Calculated properties

According to PBEsol, an AsTe$_{2}$(10$\bar{1}$1) slab (space group P$\bar{3}$m1, #164) (film thickness 15.0 Å) has a surface energy of 0.45 J/m2.

According to EAM (force field), the (100) surface of PdAg5 (space group Cmmm) (4.0 Å film) has a surface energy of 1.08 J/m2.

According to r2SCAN, the (100) surface of Nb2RhCo2 (space group P4/mbm) (6.7 Å film) has a surface energy of 2.85 J/m2.

At the r2SCAN level, a CoPd$_{2}$Al$_{3}$(110) slab (space group P4/mmm, #123) (film thickness 4.1 Å) (remark: doubtful: it includes the strain energy of another functional's geometry) shows a surface energy of 1.62 J/m2.

At the r2SCAN level, the (11-20) surface of HfPd4Al3 (space group R-3m) (11.0 Å film) shows a surface energy of 1.38 J/m2.

At the r2SCAN level, a CaCo$_{4}$As$_{2}$(100) slab (space group P4$_{2}$/mnm, #136) (film thickness 14.4 Å) shows a surface energy of 1.10 J/m2.

At the HSE06 level, a SrCaAg(110) slab (space group C2/m, #12) (film thickness 12.1 Å) (remark: doubtful: it includes the strain energy of another functional's geometry) shows a surface energy of 0.56 J/m2.

At the PBEsol level, a NaCl-type gallium monotelluride(001) slab (film thickness 17.4 Å) shows a surface energy of 0.30 J/m2.